Calculated properties

Formula & Case & Functional & Remark & Result \\
\hline
elementary step *CH3CH2I → *C2H5 + *I on Rh(111) in the presence of 1.9 adsorbed MeCp per nm² & 1.57 nm² cell & RPBE//rev-vdW-DF2 & - & reverse activation barrier from the separately adsorbed products 1.75 eV \\
decomposition of surface-bound CH3CH2OH to surface-bound CH3CHOH and H on Ir(111) with 7.8 coadsorbed Cl atoms per nm² & 1.03 nm² cell & rev-vdW-DF2 & this method missed its lab check on clean surfaces' barriers; the search may have missed a lower arrangement of the layer; the barrier may be too low, as DFT didn't follow the whole path & reverse activation barrier from the separately adsorbed products 0.27 eV; energy of the transition state relative to the gas-phase reactant 0.33 eV \\
step HF* → F* + H* on the Al-terminated Al3Ti(110) surface with a F precoverage of 15.0 nm⁻² & 1.4 nm² cell & RPBE//rev-vdW-DF2 & the surface itself rearranges; the layer rearranges into a higher form than its reference, and a lower one may exist; an adsorbed state may be short-lived; the layer has a lower arrangement that the search missed; the barrier may be too high, as the path starts above the reactants' lowest state; counts from the reactant's rearranged layer; the top may be too high, as its layer is in a higher form than the reactant's; may include a further rebuilding of the surface; a lower path, on which other bonds change too, may exist; the saddle is mainly another motion than the bond's breaking & reverse activation barrier from the separately adsorbed products 3.13 eV \\
surface reaction Si3H8* → SiH3SiHSiH3* + H* on silicon-terminated NbSi2(10-12) precovered with 7.8 CH3O/nm² & 1.53 nm² cell & rev-vdW-DF2 & this method missed its lab check on clean surfaces' barriers; the surface itself rearranges; the layer rearranges into a higher form than its reference, and a lower one may exist; the barrier may be too low, as DFT didn't follow the whole path & reverse activation barrier from the separately adsorbed products 1.24 eV \\
surface reaction SiH2Cl2* → SiHCl2* + H* on silicon-terminated Mo3Si(110) precovered with 3.7 PF3/nm² & 1.35 nm² cell & rev-vdW-DF2 & this method missed its lab check on clean surfaces' barriers; the layer rearranges into a higher form than its reference, and a lower one may exist & reverse activation barrier from the separately adsorbed products 0.37 eV; energy of the transition state relative to the gas-phase reactant -0.62 eV; energy of the transition state less that on the clean surface, both relative to the gas 0.79 eV \\
SiH2I2* → SiH2I* + I* on Si-terminated IrSi(011) (b < a < c) with 7.6 Si nm⁻² preadsorbed & 1.57 nm² cell & RPBE//rev-vdW-DF2 & the surface itself rearranges; DFT didn't follow the whole path & reverse activation barrier from the separately adsorbed products 1.20 eV \\
the reaction SiH3CH3* → CH3* + SiH3* on Si-terminated MnP-type RhSi(011) (axes b < a < c) precovered with 4.4 CH2CHCH2 per nm² & 1.58 nm² cell & optB88-vdW//rev-vdW-DF2 & the same calculation in rev-vdW-DF2 missed its lab check on clean surfaces' barriers; the layer rearranges into a higher form than its reference, and a lower one may exist; the barrier may be too high, as the path starts above the reactants' lowest state & reverse activation barrier from the separately adsorbed products 4.61 eV \\
Si3H8* → SiH3SiH2SiH2* + H* over Si-terminated tetragonal WSi2(112) in the presence of 4.0 N(CH3)2 per nm² & 1.24 nm² cell & RPBE//rev-vdW-DF2 & - & reverse activation barrier from the separately adsorbed products 1.40 eV; energy of the transition state relative to the gas-phase reactant 1.68 eV; energy of the transition state less that on the clean surface, both relative to the gas 0.98 eV \\